According to transition-state theory on HSE06-D3(BJ)//r2SCAN+rVV10, the reaction SnCl2(g) + H* → SnHCl2* (insertion in a surface bond) at a surface Ge atom next to Ge on (2×1) phase of H-capped Si(001) (simulation cell of area 2.36 nm²) (remark: not checked against measurements) has a log10 of the rate of crossing the barrier in s⁻¹ (from the gas at 1 Torr, per free site, 400 °C) of -3.5, a log10 of the rate of crossing the barrier in s⁻¹ (from the gas at 1 Torr, per free site, 600 °C) of -2.3, a log10 of the rate of crossing the barrier in s⁻¹ (from the gas at 1 Torr, per free site, 800 °C) of -1.5, a log10 of the rate of crossing the barrier in s⁻¹ (from the gas at 1 Torr, per free site, 1000 °C) of -0.9, a log10 of the rate constant of crossing the barrier in s⁻¹ (from the adsorbed state, 400 °C) of 2.5 and a log10 of the rate constant of crossing the barrier in s⁻¹ (from the adsorbed state, 600 °C) of 4.9.
According to r2SCAN, B at an interstitial site in diamond cubic elemental silicon [Fd-3m, cubic] (charge -1, C1 but nearly Cs symmetry, local vibrational mode: the 3rd highest of 3) (remark: less sure, as it changed much in a smaller cell) has a share of the mode's kinetic energy (on a Si 2.06 Å from the defect's B) of 0.04.
According to harmonic transition-state theory on RPBE//rev-vdW-DF2, CH3C(CH)OH(ads) → CH3C(C)OH(ads) + H(ads) on the Cu(111) surface has a log10 of the forward rate constant in s⁻¹ (200 °C) of 3.3, a log10 of the forward rate constant in s⁻¹ (300 °C) of 5.0, a log10 of the forward rate constant in s⁻¹ (400 °C) of 6.2 and a log10 of the backward rate constant in s⁻¹ (300 °C, per site at unit coverages) of 7.2.
According to HSE06 on r2SCAN geometries, an O atom (bonded to 1 In, 1 Ga and 2 Zn; 2.75 Å from the defect) at interstitial H (charge +1; as a hydroxyl; nearest metals Ga at 2.3 Å, Ga at 2.7 Å, In at 2.8 Å, Zn at 2.9 Å and In at 3.0 Å) in InGaZnO4 quenched into the amorphous state at 3 K ps⁻¹ (remark: such values missed their lab check; a learned potential made the glass; includes a lasting rearrangement of the glass) has a quadrupole coupling C_Q of ¹⁷O of 3.74 MHz.
At the r2SCAN level, a Si-on-Ti antisite in orthorhombic titanium disilicide [Fddd, orthorhombic] (cell axes in order of increasing length a, b, c) shows a relaxation volume (192-site supercell) of 1.4 Å³, a distance from the defect atom to the nearest Si atom of 2.47 Å, a displacement of the Si defect atom from the center of its site of 0.58 Å and a Bader charge of the Si defect atom of -0.07 e.
At the ωB97M-V/SMD//B3LYP-D4 level, the Si(NHSiH3)2(OH)-NHSiH3 + HCl reaction in water (Si–N bond breaking, silicon nitride cluster model) (extra explicit H2O: 3, etchant: 1 mol/L, preassociated, mechanism: associative) (remark: this method missed its lab check; ωB97M-V's Si-N barriers are far below those from measured etch rates) shows a Gibbs energy barrier at 25 °C (largest rise from the reactants or any minimum reached first) of 42.3 kJ/mol and a log10 of the Eyring rate per bond in s⁻¹ (25 °C, 1 mol/L of preassociated etchant) of 5.4.
At the HSE06 level, oxygen interstitial (O_i) in amorphous In-Ga oxide with In:Ga = 2:1 (site with a peroxo group for q = 0, binding Ga (2.07 Å) and two In (2.31, 2.55 Å) through one O, and two In (2.14, 2.19 Å) through the other) (remark: a learned potential made the glass; not checked against measurements, and a related check on crystals missed; a single hole may be bound too weakly; one site in one model) shows an effective correlation energy U of -1.14 eV.
According to r2SCAN+rVV10, rs-MgO (16-f.u. supercell, 2 Mg replaced with Be) (single SQS, (001) film coherently strained to TiN, space group P1) (remark: not checked against measurements) has a strain energy relative to the stress-free cell of 5.4 meV per formula unit, a mean in-plane stress (positive if tensile) of 3.5 GPa and an imposed biaxial strain (positive if tensile) of 1.33 %.
At the rev-vdW-DF2 level, the reaction Si(CH3)3(OC(CF3)(CHC(CF3)(O)))* → hfac* + Si(CH3)3* on Ir(111) (hfac: hexafluoroacetylacetonate) (remark: not checked against measurements) shows a reaction energy (each species adsorbed separately) of 0.01 eV.
According to HISS, self-trapped holes (a peroxide at charge +2) in amorphous Ga2O3 (Fermi level at the conduction band minimum, against the perfect film) (remark: a learned potential made the glass; not checked against measurements, and a related check on crystals missed) has a standard deviation over sites at the top of the valence band of the formation energy (charge +2) of 0.47 eV.
According to r2SCAN with semicore states, a Ga atom (bonded to 5 O at 1.85 to 2.22 Å) in amorphous In-Ga-Zn oxide (In:Ga:Zn = 2:2:1) (defect-free, quenched sample 5) (remark: such values missed their lab check; a learned potential made the glass) has a quadrupole coupling C_Q of ⁷¹Ga of -12.4 MHz.
According to ωB97X-D3(BJ), the transition state of the gas-phase reaction HfCp2Cl2 + HOSiH2OSiH2OH → Hf(OSiH2OSiH2OH)Cp2Cl + HCl (singlet path; second reactant: a molecular model of a pair of neighbouring silanols; surface modeled: silica) has a Hf-Cl distance (breaking bond) of 3.31 Å, a Hf-Cl Mayer bond order (breaking bond) of 0.37, a H-O distance (breaking bond) of 1.04 Å, a H-O Mayer bond order (breaking bond) of 0.68, a Hf-O distance (forming bond) of 2.19 Å and a Hf-O Mayer bond order (forming bond) of 0.49.